ordered InSe0.75S0.25, Cl substituting for Se (site 3 of 3) in a sheet, 1/12 substitution by HSE (remark: doubtful: it includes the strain energy of another functional's geometry) → substitution energy E_sub 1.00 eV
CsAlSe2 (001) surface (space group C2/c), 22.2 Å slab by HSEsol → theoretical E_gap 3.45 eV
Ti2ZrMoTe8 (space group P2/m), sheet, N = 2 layers by r2SCAN+rVV10 (remark: not the ground state) → density of states within about 0.2 eV of the Fermi energy 0.325 states/eV per atom, largest on-site spin moment 1.876 μ_B
Ta7Mo (space group I4/mmm), (100) surface, 11.5 Å film by SevenNet-0 (machine-learned potential) → surface energy per unit area 2.35 J/m^2
TiAuAl (space group I4mm), Si substituting for Al, 1/9 substitution by OFR2 → density of states within about 0.4 eV of the Fermi energy 0.537 states/eV per atom
Mg4La2IrRh (space group Amm2), (010) surface, 6.2 Å film by PET-OMAD-S (machine-learned potential) → surface energy per unit area 0.98 J/m^2
Hf3Ta2S2Se8 (space group P1), I substituting for Se (site 1 of 8), 1 in 16 by r2SCAN+D3(BJ) → density of states within about 0.4 eV of the Fermi energy 0.226 states/eV per atom
Co6AlGe (space group P4/mmm), neutral Ge antisite on the Al site, 32-atom supercell, elemental reference states by r²SCAN (remark: doubtful: it includes the strain energy of another functional's geometry) → defect formation energy 0.77 eV
TaWMo2 (010) surface (space group Immm), 6.7 Å slab by DFT-LDA (remark: doubtful: it includes the strain energy of another functional's geometry) → surface energy per unit area 3.39 J/m^2
ZrTiWTe6 (space group P312) by r2SCAN+rVV10 → V/N 27.7 Å3/atom
ScInGaN3 (space group C2) by HSE → theoretical largest Eg near the Fermi energy 3.065 eV, theoretical energy separation between the highest filled and lowest empty states 3.065 eV
V3Cr2Ru (101) surface (space group P4/mmm), 8.3 Å slab by HSEsol → density of states within about 0.2 eV of the Fermi energy 0.475 states/eV per atom
Rb6In5GeAs6 (space group P-1), intermediate pair configuration by SCAN+rVV10 (remark: doubtful: it includes the strain energy of another functional's geometry) → pair association energy (negative favors association) -0.038 eV
TlZnCl3 (space group Cc), neutral Cl vacancy (site 1 of 3), 30-atom supercell, elemental reference states by r²SCAN → defect formation energy 3.56 eV
SnSi2N4 (space group Cc), neutral Sn vacancy, supercell size: 28 atoms by DFT-LDA → total spin magnetic moment of the cell 4 μ_B, largest on-site spin moment 0.294 μ_B
BaSn2Ge2 (space group I4/mmm), neutral Ba vacancy, 25-atom cell by HSE12 → density of states within about 0.4 eV of the Fermi energy 0.335 states/eV per atom